compound	symmetry	functional	largest persistent d-electron local moment in the paramagnet [μB]	max. d-shell μ_inst [μB]	mass enhancement factor
Co2Ge2Si	No. 164	PBEsol+DMFT	0.085	1.323	1.211